Crystal	Space group	System	Theory	Calculated band gap [eV]
ZnSbI	Cmcm	-	HSE12+SOC	1.4
SrZn2GaPb	Fmm2	-	LDA	0.0
TeSe2	C2/m	2D slab, 4-layer-thick film	GW (G₀W₀@r2SCAN)	1.1
MgPt8	I4/mmm	(110) surface, 5.9 Å film	rev-vdW-DF2	0.0
IrSn4	-	film with its surfaces parallel to the (100) planes, thickness ≈ 13 Å	optB86b-vdW	0.0
LaTlSSe(11-20) surface	R3m	d_slab = 10.7 Å	HSE06	2.2
Ba2PdSn6(10-10) surface	P-3m1	d_slab = 17.8 Å	r2SCAN	0.0
AuPO4 (gold(III) phosphate)	C2/c	-	HSE06	3.6
Ti2W2C3(001) surface	C2/m	d_slab = 5.1 Å	SOGGA	0.0
Ba2YS3(11-20) surface	P-3m1	d_slab = 12.5 Å	HSE06	0.0
MgScHf	-	(100) film, about 8 Å thick, with Zn for the outermost Mg	PBEsol	0.0
Ag2HgBr4 (silver tetrabromomercurate)	I-42m	-	HSE06	2.5